First-principles data

Mg3Si4O10(OH)2 (P-1)
functional: r2SCAN+rVV10
mean Mg on-site force constant: 202 N/m
mean H on-site force constant: 289 N/m
mean Si on-site force constant: 760 N/m
mean O on-site force constant: 377 N/m

monoclinic FeP$_2$O$_7$ (P2$_1$/m)
functional: r2SCAN+U
mean Fe on-site force constant: 160 N/m
mean P on-site force constant: 787 N/m
mean O on-site force constant: 337 N/m

orthorhombic V$_2$SiO$_5$ (Fddd)
functional: r2SCAN+U
mean V on-site force constant: 315 N/m
mean Si on-site force constant: 718 N/m
mean O on-site force constant: 293 N/m

Ba2AlNbO6 (Fm-3m)
functional: DFT (r2SCAN)
mean Ba on-site force constant: 154 N/m
mean Al on-site force constant: 204 N/m
mean Nb on-site force constant: 455 N/m
mean O on-site force constant: 182 N/m

γ-tantalum oxynitride
functional: DFT (r2SCAN)
mean Ta on-site force constant: 451 N/m
mean O on-site force constant: 221 N/m
mean N on-site force constant: 301 N/m

tetragonal Ba$_2$TaO$_4$ (I4/mmm)
functional: DFT (r2SCAN)
mean Ba on-site force constant: 91 N/m
mean Ta on-site force constant: 390 N/m
mean O on-site force constant: 143 N/m

rhombohedral TaNbV$_2$O$_6$ (R3)
functional: r2SCAN+U
mean Ta on-site force constant: 407 N/m
mean Nb on-site force constant: 285 N/m
mean V on-site force constant: 225 N/m
mean O on-site force constant: 198 N/m

rhombohedral CoIn$_2$SnO$_6$ (R3)
functional: r2SCAN+U
mean Co on-site force constant: 154 N/m
mean In on-site force constant: 263 N/m
mean Sn on-site force constant: 414 N/m
mean O on-site force constant: 196 N/m

rhombohedral BiScO$_3$ (bismuth scandate) (R$\bar{3}$)
functional: DFT (r2SCAN)
mean Bi on-site force constant: 183 N/m
mean Sc on-site force constant: 225 N/m
mean O on-site force constant: 138 N/m

Cu6TiMoSe8 (P-42m)
functional: DFT (r2SCAN)
mean Cu on-site force constant: 85 N/m
mean Ti on-site force constant: 262 N/m
mean Mo on-site force constant: 343 N/m
mean Se on-site force constant: 145 N/m

PrZr3F15 (R3m)
functional: DFT (r2SCAN)
mean Pr on-site force constant: 288 N/m
mean Zr on-site force constant: 434 N/m
mean F on-site force constant: 123 N/m

monoclinic K$_2$PaF$_7$ (potassium heptafluoroprotactinate(V)) (C2/c)
functional: DFT (r2SCAN)
mean K on-site force constant: 39 N/m
mean Pa on-site force constant: 507 N/m
mean F on-site force constant: 98 N/m

L21 Cu$_2$ZrAl
functional: DFT (r2SCAN)
mean Cu on-site force constant: 74 N/m
mean Zr on-site force constant: 187 N/m
mean Al on-site force constant: 111 N/m

cubic CaCu$_3$Fe$_2$Sb$_2$O$_{12}$ (Pn$\bar{3}$)
functional: r2SCAN+U
mean Ca on-site force constant: 85 N/m
mean Cu on-site force constant: 215 N/m
mean Fe on-site force constant: 226 N/m
mean Sb on-site force constant: 558 N/m
mean O on-site force constant: 214 N/m

half-Heusler DyPdBi
functional: DFT (r2SCAN)
mean Dy on-site force constant: 114 N/m
mean Pd on-site force constant: 91 N/m
mean Bi on-site force constant: 122 N/m

cubic K$_3$SbSe$_3$ (P2$_1$3)
functional: r2SCAN+rVV10
mean K on-site force constant: 31 N/m
mean Sb on-site force constant: 152 N/m
mean Se on-site force constant: 75 N/m